r2SCAN+rVV10 predicts that the reaction F(g) → F(surface) on clean p(2×2)-reconstructed Si(100) surface with asymmetric (buckled) dimers after uptake of 1.7 F atoms/nm² (cell area 1.18 nm²) (remark: this method missed its lab check on metals) has a mean reaction energy (from zero up to this coverage) of -5.72 eV.

RPBE//r2SCAN+rVV10 gives the reaction 1/2 I2(g) → I(surface) on initially bare Al(111), after adsorbing 7.3 I per nm² (0.83 nm² cell) (remark: r2SCAN+rVV10 missed its lab check; a rebuilt layer, which a real surface needn't reach) a mean reaction energy (from zero up to this coverage) of -0.96 eV and a mean reaction energy (from 4.8 per nm² up to this coverage) of -0.93 eV.